1. Y3Co2 (Cmmm): DFT-r2SCAN states at the Fermi level 0.46 per eV per atom
2. MgPdZn11 (C2/m): DFT-r2SCAN states at the Fermi level 0.29 per eV per atom